First-principles data

* HgF (I4/mmm): r²SCAN+D4 energy of formation -1.37 eV per atom [experiment: formation enthalpy = -485.34 kJ/mol for Hg2F2, or -1.2576 eV/atom (298 K)]